| Compound | Space group | Method | Selenium 4p band centre (filled states only, Fermi level at zero) [eV] |
|---|---|---|---|
| CsCe2Se6 | Immm | r2SCAN+rVV10 | -2.75 |